* tetragonal La12AlSn3 (P4/mmm): r²SCAN mean density of states in a window of roughly ±0.4 eV centred on EF 1.156 states/eV per atom
* rhombohedral Hf2V3Rh (R-3m): rev-vdW-DF2 mean density of states in a window of roughly ±0.4 eV centred on EF 0.913 states/eV per atom
* trigonal Sn2S3Te (P3m1), Bi-for-Te substitution (Bi_Te), 1/4 substitution: r2SCAN+D3(BJ) mean density of states in a window of roughly ±0.4 eV centred on EF 0.233 states/eV per atom
* monoclinic HfScAl3 (C2): GGA-PBEsol mean density of states in a window of roughly ±0.4 eV centred on EF 0.664 states/eV per atom
* Y10In3Te3 (P-62m), neutral In-on-Te antisite, 32-atom cell: LDA mean density of states in a window of roughly ±0.4 eV centred on EF 0.889 states/eV per atom
* rhombohedral Au6CuSn12 (R-3): TM (remark: doubtful) mean density of states in a window of roughly ±0.4 eV centred on EF 0.402 states/eV per atom
* tetragonal LaV2Si2C (P4/mmm), neutral vanadium vacancy (Vac_V), 24-atom host supercell: optB86b-vdW mean density of states in a window of roughly ±0.4 eV centred on EF 0.646 states/eV per atom, electron spin polarization in an energy window around EF -1.83 %, net spin magnetisation per cell 0.659 Bohr magnetons, largest atomic spin magnetic moment 0.411 Bohr magnetons
* hexagonal ZrTa4C3 (P6_3/mmc), Ge-for-C substitution (Ge_C) (site 1 of 2), dopant: Ge, 16.7%: r²SCAN mean density of states in a window of roughly ±0.4 eV centred on EF 0.558 states/eV per atom
* tetragonal CrNi3 (P4/mmm), Pt-for-Ni substitution (Pt_Ni) (next to 12 Ni), 1/27 substitution: GGA-PBEsol mean density of states in a window of roughly ±0.4 eV centred on EF 1.434 states/eV per atom
* cubic V4AlSe8 (F-43m), neutral native Se interstitial (Se_i), 26-atom host supercell: GGA-PBEsol mean density of states in a window of roughly ±0.4 eV centred on EF 0.451 states/eV per atom, electron spin polarization in an energy window around EF -6.11 %, net spin magnetisation per cell 5.742 Bohr magnetons, largest atomic spin magnetic moment 1.323 Bohr magnetons
* orthorhombic Nb4AlC2 (Cmcm), Ga-for-Al substitution (Ga_Al), 1/4 substitution: HSE03 mean density of states in a window of roughly ±0.4 eV centred on EF 0.360 states/eV per atom
* orthorhombic TaNb14Ir (Cmmm), neutral Nb vacancy (V_Nb) (site 3 of 6), 32-atom host supercell: r²SCAN mean density of states in a window of roughly ±0.4 eV centred on EF 1.161 states/eV per atom
* tetragonal HfGaS (P4/nmm): GGA-PBEsol mean density of states in a window of roughly ±0.4 eV centred on EF 0.359 states/eV per atom
* PdZrWSe6, 2D slab: N12-SX mean density of states in a window of roughly ±0.4 eV centred on EF 0.147 states/eV per atom
* monoclinic Co3Cu2 (Cm): HSE06 (remark: doubtful: the cells may be in different spin or electronic states, so their differences needn't come from the stated change) mean density of states in a window of roughly ±0.4 eV centred on EF 0.295 states/eV per atom, electron spin polarization in an energy window around EF -31.98 %, largest atomic spin magnetic moment 2.110 Bohr magnetons
* PuPt2 (Fd-3m), Ti substituting for Pu, 1 in 8: GGA-PBEsol mean density of states in a window of roughly ±0.4 eV centred on EF 2.081 states/eV per atom, electron spin polarization in an energy window around EF 75.92 %, net spin magnetisation per cell 37.03 Bohr magnetons, largest atomic spin magnetic moment 4.953 Bohr magnetons